Computed values

RPBE gives an adsorbed molybdenum cluster of 6 atoms on clean TiN(100) (lowest form found, unreacted with the surface) (remark: the same calculation in r2SCAN+rVV10 missed its lab check) a binding energy per atom against isolated adatoms (positive if bound) of 2.16 eV, an energy to detach one atom as an isolated adatom of 2.58 eV, an energy per atom relative to the bulk metal of 1.80 eV, a binding energy per atom against free atoms (positive if bound) of 3.85 eV, an energy to split into adsorbed clusters of 4 and 2 atoms of 2.36 eV and an energy to split into adsorbed clusters of 3 and 3 atoms of 3.72 eV.
HSE06+D3(BJ)//r2SCAN+rVV10 predicts that a 2-atom Co cluster on Si(110), with one H on each top Si atom (lowest form found, including any reaction with the surface) (remark: the same calculation in r2SCAN+rVV10 missed its lab check; it reacts with the surface, and a lower structure may well be missing; the program warned about an electronic state) has a binding energy per atom against isolated adatoms (positive if bound) of 0.34 eV and a binding energy per atom against free atoms (positive if bound) of 2.20 eV.